| formula | space group | theory | density of states within about 0.4 eV of the Fermi energy [states/eV per atom] | largest on-site spin moment [Bohr magnetons] | magnitude of the largest atomic orbital magnetic moment [Bohr magnetons] |
|---|---|---|---|---|---|
| Sr3Li2Fe2O5Se2 | I4/mmm, no. 139 | r2SCAN+SOC | 0.153 | 3.906 | 0.032 |